Simulation summary

| compound | case | method | remark | result |
|---|---|---|---|---|
| zinc-blende GeSi | C-vacancy pair (CSi–VSi), an ordered alloy, charge -1, spin 1/2, about Cs symmetry, nucleus: Ge with 3 Si at 2.42 to 2.45 Å, 3.38 Å from the atom with the most spin | DD-PBE0 on HSE06 geometries | the ground state is unsure; may be spin-contaminated; rough, as it's sensitive to the k-mesh; the isotropic part lacks core polarization | isotropic ⁷³Ge hyperfine coupling a -43.7 MHz; axial ⁷³Ge hyperfine coupling b (A∥ = a + 2b) -1.23 MHz |
| reaction HCOOH* → HCO* + OH* on Ru(0001) precovered with 1.9 (Cp) per nm² | cell cross-section 1.59 nm^2 | harmonic transition-state theory on rev-vdW-DF2 | this method missed its lab check on clean surfaces' barriers; may be too fast, as any rise to the separated fragments isn't counted; a reactant or product has no intact minimum | log10 of the forward rate constant in s⁻¹ (200 °C) 11.8; log10 of the forward rate constant in s⁻¹ (300 °C) 11.9; log10 of the forward rate constant in s⁻¹ (400 °C) 11.9 |